Q: What does TPSS give for CsAlAsH (P3m1) (remark: doubtful)?
A: The directional harmonic mean hole mass ⟨1/m$_h$*⟩⁻¹ is 0.549 m_0.

Task: estimate the DFT-HSE06 result for SrMg$_2$As$_2$ (I4/mmm, #139).
Answer: directional harmonic mean hole mass ⟨1/m$_h$*⟩⁻¹ 0.401 m_0

Task: estimate the DFT (LDA) result for CuPN2 (I-42d).
Answer: directional harmonic mean hole mass ⟨1/m$_h$*⟩⁻¹ 1.663 m_0

Q: What does DFT-PBEsol give for Ba2Sr2AgAuO4F2 (C2/m) (4 + 4 superlattice)?
A: The directional harmonic mean hole mass ⟨1/m$_h$*⟩⁻¹ is 8.255 m_0, the Voigt–Reuss–Hill shear modulus is 10.58 GPa, the VRH Young's modulus is 29.52 GPa, the Poisson's ratio from the Hill-averaged bulk and shear moduli is 0.395, the polycrystalline longitudinal sound velocity is 3.240 km s⁻¹ and the S-wave velocity of the polycrystalline material is 1.352 km s⁻¹.

Task: estimate the TPSS result for LiLuPdGe (F-43m, #216).
Answer: directional harmonic mean hole mass ⟨1/m$_h$*⟩⁻¹ 0.206 m_0

Task: estimate the DFT-r2SCAN result for B$_2$AsP (P-4m2, #115) (superlattice with 1/1 periodicity).
Answer: directional harmonic mean hole mass ⟨1/m$_h$*⟩⁻¹ 0.243 m_0 and median energy of optical transitions 6.183 eV

Task: estimate the DFT-r2SCAN result for Rb$_2$CuP (Cmcm, #63).
Answer: directional harmonic mean hole mass ⟨1/m$_h$*⟩⁻¹ 1.773 m_0

Task: estimate the DFT (LDA) result for cubic perovskite LaAlO$_3$ (remark: doubtful).
Answer: directional harmonic mean hole mass ⟨1/m$_h$*⟩⁻¹ 0.883 m_0

Task: estimate the DFT-HSE06 result for CaMgGeSiN$_4$ (I-4, #82) (superlattice with 1/1 periodicity) (remark: doubtful).
Answer: directional harmonic mean hole mass ⟨1/m$_h$*⟩⁻¹ 1.300 m_0

Task: estimate the AM05 result for AlGaS$_2$Te (Imm2, #44) (superlattice with 1/1 periodicity) (remark: doubtful).
Answer: directional harmonic mean hole mass ⟨1/m$_h$*⟩⁻¹ 1.771 m_0

Q: What does DFT-PBEsol give for TlRbLi$_2$TeSe (P4mm, #99) (superlattice with 1/1 periodicity) (remark: doubtful)?
A: The directional harmonic mean hole mass ⟨1/m$_h$*⟩⁻¹ is 0.550 m_0.

Task: estimate the DFT-PBEsol result for Ca$_2$ZrPbO$_6$ (C2/m, #12) (remark: doubtful: two programs disagree under PBEsol).
Answer: directional harmonic mean hole mass ⟨1/m$_h$*⟩⁻¹ 1.510 m_0

Q: What does OFR2 give for CaO$_2$ (I4/mmm, #139) (remark: doubtful)?
A: The directional harmonic mean hole mass ⟨1/m$_h$*⟩⁻¹ is 1.923 m_0.

Task: estimate the DFT (LDA) result for KCuC$_2$ (P4$_2$/mmc, #131) (remark: doubtful: it relaxed to a cell whose proportions differ from the given one's by over 8%).
Answer: directional harmonic mean hole mass ⟨1/m$_h$*⟩⁻¹ 0.887 m_0 and median energy of optical transitions 3.768 eV

Q: What does DFT-PBEsol give for YBiO$_3$ (P-3m1, #164) (superlattice with 2/2 periodicity)?
A: The directional harmonic mean hole mass ⟨1/m$_h$*⟩⁻¹ is 0.921 m_0, the Voigt–Reuss–Hill shear modulus is 40.00 GPa, the VRH Young's modulus is 109.5 GPa, the elastic modulus C$_{11}$ is 213.2 GPa, the elastic modulus C$_{12}$ is 138.5 GPa and the elastic modulus C$_{13}$ is 102.2 GPa.

Q: What does SCAN give for Mg$_2$Sn$_2$SbPAs$_2$ (P1, #1) (superlattice with 2/2 periodicity)?
A: The directional harmonic mean hole mass ⟨1/m$_h$*⟩⁻¹ is 0.171 m_0.

Task: estimate the WC result for BiSbNb$_2$O$_8$ (Cm, #8) (superlattice with 1/1 periodicity) (remark: doubtful).
Answer: directional harmonic mean hole mass ⟨1/m$_h$*⟩⁻¹ 2.180 m_0

Q: What does LAK give for SiGeO$_4$ (P222$_1$, #17) (superlattice with 2/2 periodicity)?
A: The directional harmonic mean hole mass ⟨1/m$_h$*⟩⁻¹ is 3.285 m_0.

Task: estimate the DFT-HSE06 result for LiCuAl2Se2S2 (P-4) (2 + 2 superlattice) (remark: doubtful).
Answer: directional harmonic mean hole mass ⟨1/m$_h$*⟩⁻¹ 1.166 m_0

Q: What does LMBJ give for Be$_8$CoIrAl$_2$ (P-4m2, #115) (superlattice with 1/1 periodicity) (remark: doubtful)?
A: The directional harmonic mean hole mass ⟨1/m$_h$*⟩⁻¹ is 0.294 m_0.

Q: What does SCAN+rVV10 give for NbSeSH (R3m) (1 + 1 superlattice)?
A: The directional harmonic mean hole mass ⟨1/m$_h$*⟩⁻¹ is 0.846 m_0.

Task: estimate the DFT-PBEsol result for Ca$_2$ZnCdP$_2$ (Cm, #8) (superlattice with 1/1 periodicity) (remark: doubtful).
Answer: directional harmonic mean hole mass ⟨1/m$_h$*⟩⁻¹ 0.805 m_0

Task: estimate the DFT-r2SCAN result for Sr$_2$CaMgPb$_2$ (P2$_1$/c, #14) (superlattice with 2/2 periodicity) (remark: doubtful: the gap is so narrow that the bands may be inverted).
Answer: directional harmonic mean hole mass ⟨1/m$_h$*⟩⁻¹ 0.172 m_0

Task: estimate the DFT-PBEsol result for Cd$_3$Zn$_3$Se$_2$Te$_4$ (Pm, #6).
Answer: directional harmonic mean hole mass ⟨1/m$_h$*⟩⁻¹ 0.142 m_0